First-principles data

r2SCAN+U+rVV10 gives Rb2KWCl8 (space group P-1) an effective mass of holes in the [1−1−1] direction of 3.0 m0, a valence-band hole effective mass at an angle of 20° to a of 12 m0 and a hole effective mass at 15° from [01−1] of 38 m0.
r2SCAN+rVV10 gives YBaTe2F (space group P4/mmm, #123) an effective mass of electrons of 0.30 m0.
r²SCAN gives VGe2 (space group P6222) a shear modulus of 114 GPa, an elastic modulus (E) of 271 GPa, a Poisson's ratio σ of 0.19, a calculated density of 7.52 g/cm^3, a bulk modulus of 144 GPa and a universal elastic anisotropy index of 0.04.
r²SCAN gives RbLi6SbO6 (space group R-3m) a first-neighbor distance r(Li–O) of 1.95 Å, a first-neighbor distance r(Sb–O) of 2.02 Å and a first-neighbor distance r(Rb–Li) of 2.97 Å.
r2SCAN+U shifted to the HSE06 gap gives Ni2Mn3Cr(PO4)6 (space group P1) a refractive index n at 48° from [100] (λ = 589 nm) of 2.05, a refractive index at 589 nm in a direction 56° from the b axis of 2.25 and a n (λ = 589 nm, E at 7° to c) of 2.26.
r²SCAN predicts that SrRhOsO6 (space group P312) has an avg. spin mag. moment per Os (own + induced) of 1 Bohr magnetons.
r2SCAN+rVV10 shifted to the HSE06 gap predicts that Sn2Na6Se7 (space group C2/c, #15) has a n (λ = 589 nm, E at 47° to c) of 2.34, a refractive index n along [010] at λ = 589 nm of 2.44 and a refractive index n at 32° from [100] (λ = 589 nm) of 2.50.
r²SCAN predicts that Mn3N2 (space group R-3c, #167) has a Fermi-level density of states of 0.27 per eV per atom.
r²SCAN gives BaCaYSbO6 (space group F-43m) a formation energy from the elements of -2.8 eV atom⁻¹.
r²SCAN predicts that PtSrAs (space group P63/mmc, #194) has a mean atoms-in-molecules (AIM) charge on Sr of 1.46 e, a mean atoms-in-molecules (AIM) charge on Pt of -0.95 e and a mean atoms-in-molecules (AIM) charge on As of -0.51 e.
r2SCAN+U gives MgTiMoP3O12 (space group R3c, #161) an effective DOS N_v (T = 300 K) of 4.7e+20 cm⁻³, a VB1–VB2 splitting in the spin channel of the VBM of 0.00 eV and a splitting between the highest spin-up and highest spin-down valence states of 1.89 eV.
r²SCAN predicts that MnRbH3 (space group P63/mmc, #194) has a magnetic moment per atom of 0.0 Bohr magnetons per atom.
r2SCAN+rVV10 gives BiCO3 (space group R-3m, #166) an energy offset between the first and second valence bands of 1.63 eV.
r2SCAN+rVV10 predicts that Na3LuAt6 (space group C2) has a mean atomic volume of 40 Å3/atom.
r²SCAN gives TaBiCa2O6 (space group P21/m, #11) a mean atomic volume of 14 Å3/atom.
HSE06 predicts that PuEr2Na3S6 (space group C2/m, #12) (remark: 4f levels left out) has a calculated min. direct gap of 2.73 eV.
r²SCAN gives Rh2NiCr (space group P4/mmm, #123) a R(450 nm) of 72 %, a R(550 nm) of 68 %, a R(633 nm) of 66 % and a R(650 nm) of 65 %.
r²SCAN predicts that PdAsSe (space group P213, #198) has an interband ε_2 at 3 eV of 20 and an interband ε_2 at 5 eV of 6.2.
r²SCAN gives Cu2Pd3V (space group P4/mmm, #123) a maximum ρλ over the transport axes of 23.3 ×10⁻¹⁶ Ω m².
As measured, P (black phosphorus) has a band gap of 0.31 eV (direct, bulk). r²SCAN predicts that P (space group Amm2) has an electronic band gap at the r2SCAN level without SOC of 1.05 eV.
r²SCAN gives AlNi5Si (space group P4/mmm, #123) a formation energy from the elements of -0.4 eV atom⁻¹.
r2SCAN+rVV10 predicts that C5H8NO8PSr2 (space group P-1) has a C44 of 19.8 GPa, a C55 of 10.1 GPa, a C66 of 28.8 GPa, a C14 of 1.0 GPa, a C15 of 5.4 GPa and a C16 of 4.2 GPa.
r2SCAN+rVV10 predicts that HfAg3Y3Se8 (space group R-3m, #166) has an effective mass of electrons of 0.90 m0.
r2SCAN+rVV10 gives MgHgI2 (space group R-3m) an effective mass of electrons of 0.42 m0.